Within rev-vdW-DF2, MoCl4(a) + SiH3(a) → MoCl3(a) + SiH3Cl(a) on a Mo(111) surface (remark: this method puts whole depositions too far uphill) is found to have a ΔE of reaction with adsorbates at infinite separation of -0.07 eV.
Within optB88-vdW//rev-vdW-DF2, the reaction dmbd* + O* → CH3C(CH2)C(CH2)CH2* + OH* on Ru(10-15) (dmbd: 2,3-dimethylbutadiene) (remark: not checked against measurements) is found to have a ΔE of reaction with adsorbates at infinite separation of 0.28 eV.